r2SCAN+rVV10 run on Sn(100) [I4₁/amd]/Sc₅Si₃(101̄0) [P6₃/mcm] finished: work of separation (WoS) = 2.11 J/m^2, shortest interfacial contact distance = 2.78 angstrom, Φ(film) − Φ(substrate) = 0.984 eV
r2SCAN+rVV10 run on R-3m Sb2Te2Se(0001) on R-3m Sr2NI(0001) finished: work of separation (WoS) = 0.177 J/m^2, shortest interfacial contact distance = 4.05 angstrom, interface dipole Δ = 0.0889 eV
r2SCAN+rVV10 run on R-3 ZnSnF6(01-12) on Fm-3m CaF2(110) finished: work of separation (WoS) = 0.266 J/m^2, shortest interfacial contact distance = 2.34 angstrom, interface dipole Δ = -0.195 eV
r2SCAN+rVV10 run on BeS(111)B [F4̄3m]/MoSe₂(0001) [P6₃/mmc] finished: work of separation (WoS) = 0.549 J/m^2, shortest interfacial contact distance = 2.26 angstrom, interface dipole Δ = 1.10 eV
r2SCAN+rVV10 run on Li(110) [Im3̄m]/CuGaTe₂(110) [I4̄2d] (remark: this method failed a lab check: work of separation) finished: work of separation (WoS) = 1.49 J/m^2
r2SCAN+rVV10 run on Ta₂C(0001) [P3̄m1]/TaN(100) [Fm3̄m] finished: work of separation (WoS) = 3.85 J/m^2, shortest interfacial contact distance = 2.25 angstrom, Φ(film) − Φ(substrate) = 1.97 eV
r2SCAN+rVV10 run on LuN(100) [Fm3̄m]/AlAs(110) [F4̄3m] finished: work of separation (WoS) = 0.802 J/m^2, shortest interfacial contact distance = 1.94 angstrom, interface dipole Δ = -2.01 eV
r2SCAN+rVV10 run on CsBr(110) [Pm3̄m]/Ta₃N₅(001) [Cmcm] finished: work of separation (WoS) = 0.549 J/m^2, shortest interfacial contact distance = 2.80 angstrom, interface dipole Δ = -1.21 eV